single interstitial Ru atom in a-Ru₄₆W₂₈N₂₆, initial guess: largest voids, structure relaxed, mean across sites; r²SCAN (remark: a learned potential made the glass); q_Bader(Ru) at the lowest-barrier saddle point 0.30 e; volume enclosed by the zero-flux surfaces around Ru at the lowest-barrier hop's saddle point 15.2 Å^3; on-site magnetic moment of ruthenium at the saddle point of the lowest-activation-energy hop 0.0 μ_B; NN distance of Ru (saddle point, lowest-barrier hop) 1.98 Å
amorphous SiO₂ with an orthorhombic Hf₀.₅Zr₀.₅O₂(100) overlayer, Si atom (bonded to 4 O at 1.60 to 1.68 Å; 2.3 Å from the defect's centre; 2.9 Å into the amorphous SiO2 from the interface) at an O vacancy (charge +2; 4.6 Å into the amorphous SiO2 from the interface) in a stack; HSE06 ΔSCF (remark: atoms' shifts narrowly missed their lab check; one small model of the interface; the alloy is an ordered stand-in; atoms move off their sites; the frozen core made Si's shifts 12% too large in test molecules); Si 2p core-level shift with respect to the mean binding energy in the interior of a-SiO₂ without the defect 0.61 eV
amorphous In-Ga-Zn oxide (In:Ga:Zn = 1:3:6), O atom (bonded to 1 In and 3 Zn; 3.84 Å from the defect) at interstitial H (charge +1; as a hydroxyl; nearest metals Ga at 2.4 Å, In at 2.6 Å, In at 2.6 Å, Zn at 2.7 Å and Zn at 2.9 Å); HSE06 on r²SCAN geometries (remark: such values missed their lab check; a learned potential made the glass); C_Q (e²qQ/h) of ¹⁷O 1.54 MHz
cubic TiN in Fm3̄m, freestanding 0.64 nm thick membrane with (100) surface orientation, made, thickness: 3 atomic layers, top-side adsorbate: ordered H at 5.6 atoms/nm², temperature: 300 K, transport direction: [011]; PBEsol on rescaled r²SCAN geometries (remark: not checked against measurements); ballistic Landauer conductance per width 7.61 G₀/nm; specific ballistic conductance Gb/A 0.935 ×10¹⁵ S/m²; ballistic conductance per unit area relative to bulk 0.737; (σ/τ)/(σ/τ)_bulk at equal constant τ 0.666; ballistic conductance normalised by that of the bare film for the same transport direction 0.782
amorphous-phase InGaZnO₄, O atom (bonded to 3 In and 1 Zn; 3.56 Å from the defect) (the higher in shift of 2 such) at interstitial H (charge -1; as H on metal; nearest metals In at 1.7 Å, Ga at 1.9 Å, Ga at 2.9 Å, In at 3.4 Å and In at 3.5 Å); r²SCAN (remark: not checked against measurements; a learned potential made the glass; usually not the lowest form at this charge; without the cell's charged background, about 0.2 eV higher per unit of positive charge; with the core hole its sign may differ); initial-state O 1s core-level shift (CLS) from the mean O binding energy in the defect-free film 0.21 eV; O 1s binding energy shift in the initial-state approximation, relative to the same atom without the defect 0.09 eV
cubic Cu in Fm3̄m, vacancy-mediated Si diffusion, substitutional on the Cu site, paired with V_Cu; r²SCAN (remark: not checked against measurements); migration barrier in all three dimensions 0.76 eV; energy of the highest solute–vacancy exchange transition state above the lowest-energy solute–vacancy pair 0.76 eV; solute–vacancy binding energy (positive = attractive) 0.13 eV
dimerized Si(100) (2×1) with a monolayer of H, one on each dimer atom, C atom (in C12H30HfN3; bonded to 3 H and C; one of 6 alike) of the adsorbed product of the step Si-H* + Hf(NEt2)4 → Si-Hf(NEt2)3* + HNEt2, surface concentration Γ = 0.85 nm⁻²; r²SCAN ΔSCF on r²SCAN+rVV10 geometries (remark: its lab check passed, but had no case like this; the product may have lower forms); C 1s XPS binding energy referred to the vacuum level of the surface before adsorption and calibrated to a single measured peak 289.88 eV
wurtzite-structure AlN containing 8.33 at.% lithium and 16.7 at.% silicon relative to total cations, fully relaxed, single Al₃₆Si₈Li₄N₄₈ SQS; r²SCAN (remark: the same calculation in r2SCAN+rVV10 missed its lab check); high-frequency dielectric constant perpendicular to the c axis 4.21; optical dielectric constant along the c-axis 4.38
a 3-layer stack of MoS2 in AbA CaC AbA stacking, sites lettered from the bottom, anions in capitals, in an applied vertical field D/ε0, positive upward, atoms held fixed; r²SCAN+rVV10 (remark: not checked against measurements); calculated electronic band gap with a field of 2 V/nm applied 0.968 eV
clean Cu₂O(111) with adsorbed H₂, associative (non-dissociative) adsorption at 0.81 nm⁻²; r²SCAN+rVV10 (remark: distant slab atoms move, so it may depend on the cell's size; the surface is metastable, as it has a lower form); electronic adsorption energy ΔE_ads, exothermic negative -0.43 eV
diamond (C), substitutional As impurity next to a C self-interstitial (As(C)–Cᵢ), charge 0, Cs symmetry, local vibrational mode: the 4th highest of 4 found about its light atoms; r²SCAN (remark: the defect's name may not fit its relaxed structure; the defect has a further local mode, which wasn't calculated); mode kinetic energy fraction on the top contributor of 4 nearby C atoms 0.22; mode kinetic energy fraction on the 2nd-largest contributor of 4 nearby C atoms 0.22; proportion of the vibrational mode's kinetic energy localised on the carbon of the defect 0.17; squared amplitude of the mode's normalized mass-weighted eigenvector on one C atom 1.44 Å from the defect's C 0.16; squared amplitude of the mode's normalized mass-weighted eigenvector on one C atom 1.45 Å from the defect's C 0.05; squared amplitude of the normalized mass-weighted eigenvector on a nearby C atom (3rd largest value among 4 such atoms) 0.05
SiHI₂* → SiI₂* + H* step on the Si-terminated IrSi(011) slab (axes b < a < c); RPBE//rev-vdW-DF2 (remark: not checked against measurements); ΔEr (each adsorbed species calculated separately) -0.30 eV
ruthenium (0001) surface, bare before adsorption, with 5.3 × 10¹⁴ Br atoms/cm² adsorbed, removal of one surface atom as RuBr3(g), 0.76 nm² supercell; r²SCAN+rVV10 (remark: not checked against measurements; an upper bound); energy required for removal at the least strongly held site found, any ligands being taken from the surface 10.39 eV
sulfur at the coincidence-lattice interface of rhodium (111) with the nitrogen-terminated (111) face of TiN, Γ = 1/1.00 atoms/nm², 16:13 interface supercell, twisted by 13.9°, TiN lattice strained -0.4% and -0.4%; r²SCAN (remark: this method missed its lab check; an idealized interface, with no sites tried inside the TiN; the host has moments that may be an artifact); Rice-Wang change in work of separation per solute atom, solute on the TiN fracture surface (negative if embrittling) 0.72 eV; areal change in work of separation caused by the solute (negative if embrittling), solute on the TiN fracture surface 0.12 J/m²
splitting of the silicon–oxygen bond in Si(OH)₂F-OH by an F⁻ ion in water, explicit solvation by 3 further H2O, 1 mol dm⁻³ etchant, by an associative mechanism; r²SCAN-D4/SMD//B3LYP-D4 (remark: this method missed its lab check; the change with temperature is unreliable); per-bond log10 TST rate (rate in s⁻¹) for 1 M etchant at T = 80 °C 2.2
rutile SnO₂, substitutional Cl impurity at the O site (ClO), atoms exchanged with reservoirs of the pure elements; rev-vdW-DF2 with HSE06 band edges (remark: not converged with the cell's size; not checked against measurements); defect formation energy at mid-gap 2.35 eV; defect charge state q (EF at midgap) 1 e
gas-phase dissociation WCl5(OiPr) → WCl4(OiPr) + Cl; B2GP-PLYP-D3(BJ)//ωB97X-D3(BJ) (remark: not checked against measurements); BDE at 0 K 2.51 eV
diffusion of the Al self-interstitial in bulk θ-CuAl2; GGA-PBEsol (remark: the same calculation in r2SCAN missed its lab check; the defect's lowest form includes an antisite, and might come apart); migration barrier Em 0.87 eV
Σ33 (225)[1-10] symmetric tilt grain boundary in CsCl-type RuAl; r²SCAN (remark: a lower structure may exist); d_min(Al-Al) 2.58 Å; minimum Al-Ru internuclear distance 2.37 Å; d_min(Ru-Ru) 2.51 Å
perovskite CaTiO₃ supercell of 8 formula units with 1 Ti vacancy and 2 O vacancies, stress-free P1 cell, most stable ordering found, pseudocubic frame with a ≤ b ≤ c; r²SCAN+rVV10 (remark: not checked against measurements); lattice parameter a 3.789 Å; unit cell parameter b 3.796 Å; lattice parameter c 3.843 Å; volume per formula unit 55.28 Å^3; average cation–anion–cation bond angle between linked octahedra 154.3 deg; largest absolute difference between a cell angle and 90° 0.2 deg
the reactant complex of the gas-phase protolysis RhCl3 + HI → RhCl2I + HCl, singlet; ωB97X-D3(BJ); rhodium–chlorine distance for the bond that the reaction cleaves 2.19 Å; Mayer bond order of the Rh–Cl bond broken in the reaction 1.05; hydrogen–iodine distance for the bond that the reaction cleaves 1.61 Å; Mayer bond order of the H–I bond broken in the reaction 0.96; Rh–I distance (bond formed in the reaction) 2.68 Å; MBO(Rh–I) for the bond formed during the reaction 0.55
H interstitial in an amorphous Ga-Zn mixed oxide (Ga:Zn = 1:5 by moles of metal), simulation cell of 150 atoms, sample ID 5; HSE (remark: a learned potential made the glass; not checked against measurements; the RPA puts such levels lower in energy); level depth EC − ε(+1/-1) with each charge at its own most stable site (charge -1 limited to the hydride form) -0.67 eV; (+1/-1) charge transition level below the conduction band minimum, between the most stable site of each charge state -0.41 eV
p(2×2)-O/Ir(111) (0.25 ML, fcc hollow), Si atom (bonded to 2 H and 2 I, and to O of the surface) of intact adsorbed SiH2I2, surface concentration Γ = 0.98 nm⁻²; r²SCAN ΔSCF on r²SCAN+rVV10 geometries (remark: its lab check passed, but had no case like this; at best metastable, as a reacted form is lower); binding energy of the Si 2p3/2 photoemission line (zero at the Fermi level, calibrated using one measured line) 100.53 eV
Pbcn-phase HfO₂ supercell with substitutional doping of 12.5 Nb per 100 cations and 6.25 N per 100 anions, fully relaxed, single Hf₂₈Nb₄O₆₀N₄ SQS; LDA (remark: not checked against measurements); min(apc, bpc, cpc) 4.870 Å; intermediate pseudocubic lattice parameter 5.127 Å; length of the longest pseudocubic cell edge 5.644 Å